Q: What does DFT (PBEsol) give for MgZn<sub>3</sub>O<sub>4</sub> (P-4m2) (fixed CdZn<sub>3</sub>O<sub>4</sub> cell)?
A: The lowest zone-centre optic mode frequency (negative when imaginary) is 106.1 cm⁻¹.

Q: What does EAM (force field) give for TiAgAl (P6<sub>3</sub>/mmc) (remark: doubtful: it relaxed to a cell whose proportions differ from the given one's by over 8%)?
A: The bulk elastic modulus is 97 GPa.

Q: What does r2SCAN meta-GGA give for Ti<sub>3</sub>Sn (Pm-3m) (uniaxial [111] strain of +0.5%) (remark: without LO-TO splitting)?
A: The ω<sub>max</sub>(Γ) is 251 cm⁻¹.

Q: What does DFT (PBEsol) give for HfTe (P6<sub>3</sub>mc)?
A: The volume per atom is 26 A^3/atom.

Task: estimate the r2SCAN meta-GGA result for MgYAuCu (F-43m) (remark: doubtful: two programs disagree under PBEsol).
Answer: ρ(300 K) 25 uOhm cm

Task: estimate the r2SCAN meta-GGA result for Cs<sub>3</sub>SO<sub>4</sub>F (P-43m).
Answer: lowest zone-centre optic mode frequency (negative when imaginary) -35.73 cm⁻¹

Task: estimate the HSE06 hybrid DFT result for Al<sub>4</sub>NSb<sub>3</sub> (I-42m) (uniaxial [110] strain of +3%).
Answer: volume per atom 23 A^3/atom

Q: What does HSE06 hybrid DFT give for Zn<sub>2</sub>Cd<sub>3</sub>S<sub>3</sub>Te<sub>2</sub> (R3m)?
A: The calculated energy gap is 0.7 eV.

Q: What does optB88-vdW give for Pt3Ag5 (R-3m)?
A: The volume per atom is 17 A^3/atom.

Task: estimate the r2SCAN+SOC result for HfWTi<sub>2</sub>C<sub>4</sub> (R3m).
Answer: formation enthalpy -0.8 eV atom⁻¹

Task: estimate the r2SCAN+rVV10 result for HfMoS3Te (P3m1) (+0.8% biaxial strain in the (0001) plane).
Answer: density of states N(E) averaged over approximately E<sub>F</sub> ± 0.2 eV 0.311 states/eV per atom, energy difference ΔE with respect to the unstrained lattice 1.838 meV per atom and ⟨σ<sub>∥</sub>⟩ (tension positive) 1.661 GPa

Q: What does vdW-DF-C09 give for LaAl (Pm-3m)?
A: The density of states N(E) averaged over approximately E<sub>F</sub> ± 0.2 eV is 0.462 states/eV per atom and the average v<sub>F</sub> is 4.026 10⁵ m/s.

Task: estimate the HSE12 result for ZrGe (Cmcm) (+1.5% equibiaxial strain in (001)).
Answer: density of states N(E) averaged over approximately E<sub>F</sub> ± 0.2 eV 0.254 states/eV per atom, average v<sub>F</sub> 5.201 10⁵ m/s, energy difference ΔE with respect to the unstrained lattice 6.639 meV per atom and ⟨σ<sub>∥</sub>⟩ (tension positive) 3.584 GPa

Q: What does AM05 give for Ir<sub>3</sub>Au (R-3m) (-1% equibiaxial strain in (0001))?
A: The density of states N(E) averaged over approximately E<sub>F</sub> ± 0.2 eV is 0.922 states/eV per atom and the average v<sub>F</sub> is 5.174 10⁵ m/s.

Q: What does DD-RSH-CAM give for Sb2SiO5 (Cmc21)?
A: The calculated energy gap is 4.7 eV.

Q: What does r2SCAN meta-GGA give for Al3BN2P2 (P-4m2)?
A: The lowest zone-centre optic mode frequency (negative when imaginary) is 183.7 cm⁻¹, the isotropic average of the lattice thermal conductivity tensor at room temperature is 99.43 W/mK, the lattice contribution to the thermal conductivity normal to the c axis at room temperature is 113.9 W/mK and the direction-averaged lattice contribution to the thermal conductivity at room temperature with every element isotopically pure is 100.5 W/mK.

Q: What does r2SCAN+D3(BJ) give for Nb3VO10 (Pm)?
A: The V–neighbour distance averaged over the 5 closest atoms is 1.849 Å and the Nb–neighbour distance averaged over the 5 closest atoms is 1.961 Å.

Task: estimate the MS1 result for Na<sub>2</sub>HOCl (P4mm).
Answer: electron effective mass m* 0.46 m_e

Q: What does SevenNet-0 (machine-learned potential) give for TaNbMo<sub>2</sub> (C2/m) (remark: without LO-TO splitting)?
A: The ω<sub>max</sub>(Γ) is 181 cm⁻¹.

Q: What does DFT (PBEsol) give for CsKPdCl4 (Pmmm)?
A: The low-frequency dielectric constant is 5.

Q: What does PBEsol+DMFT give for Ta<sub>4</sub>Cr<sub>3</sub> (P6/mmm) (uniaxial [0001] strain of +1.2%)?
A: The maximum PM-phase persistent d-shell moment is 0.207 μ_B, the largest instantaneous d-shell magnetic moment is 1.984 μ_B and the quasiparticle mass enhancement is 1.146.

Task: estimate the DFT (PBEsol) result for TiCo<sub>2</sub>ZnGe<sub>2</sub> (P-3m1) (fixed ScCo<sub>2</sub>ZnGe<sub>2</sub> cell).
Answer: e-ph resistivity at room temperature (I ∥ ab) 47.40 uOhm cm, phonon-limited electrical resistivity ρ<sub>c</sub> at room temperature 46.56 uOhm cm, EPC constant λ 0.459 and mean free path l<sub>e</sub> of conduction electrons at room temperature 3.445 nm

Task: estimate the SevenNet-l3i5 (machine-learned potential) result for CaCd<sub>7</sub>O<sub>8</sub> (P3m1).
Answer: bulk elastic modulus 94 GPa

Q: What does HSE06 hybrid DFT give for Zr<sub>3</sub>Ru<sub>3</sub>Ir<sub>3</sub>Al<sub>2</sub>In (Imm2)?
A: The energy of mixing ΔE<sub>mix</sub> (reference states: ZrRuIrAl and ZrRuIrIn, both in space group F-43m) is 5.064 meV per atom.